First-principles data

## InGaZnO₄ in the amorphous phase, Ga atom (bonded to 4 O; 3.14 Å from the defect) at an O vacancy (charge +2; the missing O was bonded to 1 In, 1 Ga and 2 Zn; nearest metals Zn at 1.9 Å, Ga at 2.1 Å, Zn at 2.5 Å, In at 3.0 Å and Ga at 3.1 Å)
LAK on r2SCAN geometries results
remark: such values missed their lab check; a learned potential made the glass
⁷¹Ga QCC (C_Q): -17.4 MHz